DFT results

With SevenNet-l3i5 (machine-learned potential), we obtain for CdHg4Te5 in I-4m2 a formation energy of -0.2 eV atom⁻¹.